Computed values

Q: What does r2SCAN+rVV10 give for Pb5MnS6 (C2/m, #12)?
A: The mean electron mass is 0.25 electron masses.